Computed values

Crystal & Space group & Theory & Result \\
\hline
LaTiTeO6 & P312, #149 & HSE & size of the largest magnetic moment inside any titanium atomic sphere 0.17 μB; size of the largest magnetic moment inside any tellurium atomic sphere 0.12 μB \\
Co4As3P & Pm, #6 & HSE & size of the largest magnetic moment inside any cobalt atomic sphere 1.37 μB \\
Sr8Fe2Ru2O13 & C2/m, #12 & HSE & size of the largest magnetic moment inside any iron atomic sphere 3.75 μB; size of the largest magnetic moment inside any ruthenium atomic sphere 1.06 μB; size of the largest magnetic moment inside any oxygen atomic sphere 0.11 μB \\
Rb4V3F10 & I4/mmm, #139 & HSE & size of the largest magnetic moment inside any vanadium atomic sphere 2.29 μB \\